Calculated properties

compound & symmetry & theory & B$_0$ [GPa] \\
\hline
CsTlGa$_2$S$_4$ & C2/c & DFT (r2SCAN) & 23 \\
GaSi$_2$As & Pmn2$_1$ & DFT (r2SCAN) & 83 \\
ordered W$_{0.5}$Mo$_{0.5}$O$_3$ & P2$_1$/m & r2SCAN+rVV10 & 79 \\
AgWO$_4$ & P$\bar{1}$ & DFT (r2SCAN) & 96 \\
Zn$_{19}$Hf$_{11}$Zr$_8$TaN$_{40}$ & Cm & DFT (r2SCAN) & 189 \\
BaAgIn$_4$ & Cmcm & DFT (r2SCAN) & 44 \\
Ni$_5$Pt$_3$ & P2/m & DFT (r2SCAN) & 215 \\
Ti$_2$Al$_5$Ge & Cmmm & DFT (r2SCAN) & 117 \\
Mg$_2$Ti$_3$O$_8$ & P4$_3$32 & DFT (r2SCAN) & 131 \\
Rh$_4$GaGeAs$_2$ & P1 & r2SCAN+rVV10 & 97 \\
BaNiIr & Imma & DFT (r2SCAN) & 105 \\
In$_4$Se$_3$ & R$\bar{3}$m & r2SCAN+rVV10 & 46 \\